Calculated properties

When Ba2Zn5Al3 [P-4m2] is calculated with r2SCAN, the real part of the dielectric function at 633 nm is -3.4 and the imaginary permittivity ε″ at 633 nm is 21.

When tetragonal MnFeNi6 [No. 123] is calculated with r2SCAN (remark: metallic, and in good metals electrons carry most of the heat), the electronic contribution to the thermal conductivity (WF law, PBEsol, 300 K) is 240 W/m-K, the K/μ is 1.91, the longitudinal acoustic velocity is 6.26 km/s, the speed of sound (transverse waves) is 3.48 km/s, the vm is 3.87 km/s, the Debye temperature TD is 518 K and the lower limit of lattice thermal conductivity is 1.5 W/m-K.

When cubic Na3VSe4 [No. 215] is calculated with r2SCAN+rVV10, the electron occupation of the 3d subshell per vanadium atom is 3.7, the band center ε_3d − E_VBM of occupied V states is -1.75 eV, the electron occupation of the 4p subshell per selenium atom is 4.8 and the band center ε_4p − E_VBM of occupied Se states is -1.26 eV.

We ran r2SCAN on monoclinic Y4SnSeS2 [No. 10] and found that its V/N is 24.1 A^3/atom.

When monoclinic Sc6S5 [No. 12] is calculated with r2SCAN, the compression modulus is 96 GPa.

We ran r2SCAN+rVV10 on Ag4SbSe4 [C2/m] and found that its G is 14.2 GPa, its elastic modulus is 35.1 GPa, its Poisson coefficient is 0.24, its theoretical density is 7.21 g/cm3, its bulk modulus B is 18.0 GPa and its universal anisotropy factor AU is 5.0.

We ran r2SCAN on orthorhombic Pd5Zn2P [No. 55] and found that its V/N is 14.3 A^3/atom.

We ran r2SCAN+rVV10 on orthorhombic Y3SbS [No. 62] and found that its nearest-neighbour bond length d(Y–S) is 2.64 angstrom and its nearest-neighbour bond length d(Y–Sb) is 3.16 angstrom.

We ran r2SCAN on tetragonal Li3Mg4Cu [No. 123] and found that its ⟨V_Bader⟩(Li) is 4.0 Å3, its ⟨V_Bader⟩(Mg) is 25.3 Å3 and its ⟨V_Bader⟩(Cu) is 36.4 Å3.

When MgMn2O4 [Imma] is calculated with r2SCAN+U, the me* (DOS) is 2.3 mₑ, the effective conduction band density of states (300 K) is 8.7e+19 per cm³, the energy difference from the first conduction band to the next with the same spin is 0.00 eV, the hole effective mass mh* is 1.2 mₑ, the DOS effective mass m*_DOS (holes) is 1.4 mₑ and the valence band effective density of states Nv at 300 K is 4.1e+19 per cm³.

When tetragonal Pd4AgAl [No. 123] is calculated with r2SCAN, the ⟨V_Bader⟩(Pd) is 17.2 Å3, the ⟨V_Bader⟩(Ag) is 15.7 Å3 and the ⟨V_Bader⟩(Al) is 5.2 Å3.

We ran r2SCAN on hexagonal InNbS2 [No. 187] and found that its ρ × λ (worst axis) is 37.6 ×10⁻¹⁶ Ω m².